When CdHg4Se3Te2 in Imm2 (+1.6% biaxial strain in the (001) plane) is calculated with DFT-r2SCAN, the calculated E<sub>g</sub> is 0.00 eV.
When MgPbSe<sub>2</sub> in P-3m1 is calculated with DFT-HSE06, the formation energy per atom is -0.93 eV atom⁻¹.
When rubidium potassium thallium chloride (RbK₂TlCl₄) in P2/m, No. 10 is calculated with WC, the formation energy per atom is -1.73 eV atom⁻¹.
When SrAsH in R3m is calculated with PET-OMat-S (machine-learned potential), the incompressibility is 33 GPa.
When CsPb<sub>2</sub>F<sub>5</sub> in I4/mmm (-0.8% [100] uniaxial strain) is calculated with DFT-PBEsol, the calculated lowest direct bandgap is 3.588 eV.
We ran MACE-MPA-0 (machine-learned potential) on V5Fe in P4/mmm and found that its minimum optical phonon frequency ω<sub>min</sub> at the Γ point (imaginary modes negative) is 119.7 1/cm.
When LaPtNiSi in R3m (on the lattice of LaPtNiAl) is calculated with DFT-r2SCAN, the avg. NN distance r<sub>NN</sub> is 2.624 Å and the ⟨d⟩ from the Si site to its 6 NNs is 2.508 Å.
When Li<sub>3</sub>TaSe<sub>4</sub> in P-43m is calculated with DFT-r2SCAN, the formation energy per atom is -1.20 eV atom⁻¹.
When SiGeO4 in P1 (at 2 GPa) is calculated with rigid-ion Morse (force field) (remark: without LO-TO splitting), the maximum zone-center phonon frequency (no LO-TO splitting) is 1058 1/cm.
When Pd<sub>3</sub>AgAu<sub>2</sub>O<sub>6</sub> in P2/m is calculated with DFT-PBEsol, the near-Fermi-level density of states (DOS, window half-width ≈ 0.4 eV) is 0.310 states/eV per atom, the G<sub>H</sub> is 25.29 GPa, the Young's modulus (Voigt–Reuss–Hill average) is 71.90 GPa, the highest zone-center phonon frequency of the computed cell is 594.2 1/cm, the alloy formation enthalpy from the Pmmm parent compounds PdAgO<sub>2</sub> and PdAuO<sub>2</sub> is -17.08 meV/atom and the Poisson's ratio (Hill) is 0.421.
We ran DFT-PBEsol on In5PAs3Sb in Imm2 and found that its mean atomic volume is 28.8 Å³/atom.
We ran DFT-r2SCAN on Cs<sub>2</sub>AuBr in P4/mmm (keeping the Cs<sub>2</sub>AuCl lattice) and found that its minimum optical phonon frequency ω<sub>min</sub> at the Γ point (imaginary modes negative) is 49.90 1/cm.
We ran DFT-r2SCAN on PtZnAg<sub>2</sub> in P4mm (keeping the PtAuAg<sub>2</sub> lattice) and found that its ρ<sub>ph</sub>(300 K) in the ab plane is 5.186 μΩ·cm, its e-ph resistivity at 300 K (I ∥ c) is 5.261 μΩ·cm, its dimensionless electron–phonon coupling λ<sub>el</sub>-ph is 0.252 and its electron mean free path (EMFP) at 300 K is 20.87 nm.
When In<sub>2</sub>AlNAs<sub>2</sub> in P3m1 is calculated with DFT-HSE06, the second-order elastic constant C<sub>33</sub> is 162.4 GPa, the second-order elastic constant C<sub>44</sub> is 29.15 GPa, the Poisson's ratio (Hill) is 0.317, the empirically predicted hardness H<sub>V</sub> is 4.903 GPa, the longitudinal sound velocity v<sub>l</sub> (polycrystalline) is 4.757 km s⁻¹ and the transverse wave speed c<sub>T</sub> in a polycrystalline solid is 2.465 km s⁻¹.
We ran DFT-PBEsol on Li2InAlTe4 in I-4 and found that its calculated E<sub>g</sub> is 1.77 eV.
We ran PET-OMat-S (machine-learned potential) on BaMg<sub>2</sub>Se<sub>2</sub>S in Imm2 and found that its highest zone-center phonon frequency of the computed cell is 296.1 1/cm and its alloy formation enthalpy from the Immm parent compounds BaMg<sub>2</sub>S<sub>3</sub> and BaMg<sub>2</sub>Se<sub>3</sub> is 1.800 meV/atom.